Computed values

Formula, Symmetry, Case, Theory, Remark, Result
BaCuO2, P3121, "neutral O interstitial, 36-atom cell", vdW-DF-cx, -, density of states within about 0.4 eV of the Fermi level 0.482 states/eV per atom
CdSnSe₂, P1̄, -, DFT-HSE06, -, theoretical gap between filled and empty levels 0.055 eV
RbKCa2Sb2, P4mm, "Ba substituting for Rb, 1 in 4", DFT-HSE06, doubtful, theoretical widest gap near the Fermi level 1.895 eV; net spin moment of the cell 0.250 μB; largest spin moment on one atom 0.010 μB
Mg4Pt2PdAu, R-3m, -, DFT-PBEsol, -, formation energy -0.72 eV/atom
Ba₄GeBr₄ (110), C2/m, 13.5 Å film, DFT-HSE06, -, mean distance to the nearest neighbour 3.183 Å; distance between the film's outermost nuclei 13.20 Å; shortest distance between two atoms 2.987 Å
Cs2MnCl6, Fm-3m, "(110) surface, 14.3 Å film", DFT-HSE06, -, surface energy 0.10 J/m2
Mg₂CdZnO₄, P3m1, "F_O center (next to 1 Cd and 3 Zn), 1 in 16", DFT-r2SCAN, -, substitution energy -0.14 eV
Sr2PdAu5Ga2, P4mm, -, DFT-PBEsol, -, reflectance at 589 nm 69.29 %; refractive index at 589 nm 1.700; extinction coefficient at 589 nm 3.853; refractive index at 193 nm 1.262; extinction coefficient at 193 nm 1.587